Computed values

r2SCAN gives Ba2SnTiO6 (Fm-3m) a volume of 13.4 Å³ per atom.
HSE06 predicts that RbNa5As2 (Immm) (+1% biaxial strain in the (010) plane) has a volume of 32.6 Å³ per atom.
PBEsol predicts that HfNb6C2N5 (Imm2) (at 12 GPa) has a volume of 10.4 Å³ per atom.
r2SCAN predicts that NdScOS2 (P4/nmm) has a volume of 19.3 Å³ per atom.
MACE-MPA-0 (machine-learned potential) gives V2Ir3Zn (P4/mmm) a volume of 14.0 Å³ per atom.
CHGNet 0.3.0+D3(BJ) (machine-learned potential) gives C6Br4O6Ru2 (C2/m) (at 4 GPa) (remark: doubtful: it relaxed to a cell whose proportions differ from the given one's by over 8%) a volume of 15.4 Å³ per atom.
SOGGA predicts that Hf2Au4Cd3 (P-3m1) has a volume of 18.4 Å³ per atom.
PBEsol predicts that Ti2CoNi (I4/mmm) has a volume of 12.9 Å³ per atom.